Calculated properties

Al$_2$Zr$_5$C$_3$ (R-3m, #166), +0.8% biaxial strain in the (11-20) plane by DFT-PBEsol → volume per atom 16 Å3/atom
rock salt titanium nitride (Fm-3m, #225), -0.5% uniaxial strain along [110] by MEAM (force field) → E$_{strained}$ − E$_{unstrained}$ 0.370 meV atom⁻¹, longitudinal stress in uniaxial tension (+) or compression (−) -2.491 GPa